Task: estimate the rev-vdW-DF2 result for atomic Al adsorbed on Al/Ni-terminated NiAl(110) precovered with 5.3 Al(CH3) per nm² (0.94 nm² surface supercell).
Answer: shortest Al–Ni bond length between adsorbate and surface 2.41 angstrom and shortest bond between an Al atom of the adsorbate and an Al atom of the surface 2.85 angstrom